DFT results

When the reaction O-H* + Hf(NMe2)4 → O-Hf(NMe2)3* + HNMe2 (Hf(NMe2)4 = tetrakis(dimethylamido)hafnium) at a full inhibitor layer of p-toluidine (bound by toluidine + OH* → C7H8N* + H2O; 4.2 per nm²) on OH-terminated amorphous HfO2 (6.7 OH nm⁻²) (1.19 nm² surface unit cell) is calculated with HSE06-D3(BJ)//r2SCAN+rVV10 (remark: not checked against measurements; from a constrained structure, not a true saddle; one patch of a glass that a learned potential made), the apparent activation energy relative to the separated reactants is 5.46 eV, the barrier height measured from the adsorbed state is 6.17 eV and the ETS(inhibited) − ETS(uninhibited), each at its best site is 7.51 eV. We ran rev-vdW-DF2//r2SCAN+rVV10 on the reaction WOCl4 → WOCl3* + Cl* at a full inhibitor layer of butanethiol (bound by BuSH → C4H9S* + ½ H2; 6.1 per nm²) on bare (110) face of tungsten (1.48 nm² surface unit cell) (remark: not checked against measurements; the inhibitors move aside, over an unknown barrier; the top may be a constrained point on the way into the layer; the top of the way in, as none of the reaction's own was located) and found that its apparent activation energy relative to the separated reactants is 2.67 eV. We ran r2SCAN+rVV10 on the reaction Ru(acac)3 → Ru(acac)2* + acac* (Ru(acac)3 = tris(acetylacetonato)ruthenium) at a full inhibitor layer of bis(dimethylamino)dimethylsilane (bound by SiMe2(NMe2)2 → SiC6H17N2* + ½ H2; 1.9 per nm²), less one molecule per cell, on bare Ru(0001) (1.57 nm² cell) (remark: not checked against measurements; the top may be a constrained point on the way into the layer) and found that its apparent activation energy relative to the separated reactants is -0.09 eV and its ETS(inhibited) − ETS(uninhibited), each at its best site is 3.91 eV.